We ran r²SCAN on Zr4Nb2CN5 [P3m1] (distant dopant pair) and found that its DOS within ~0.4 eV of E_F is 0.304 states/eV per atom.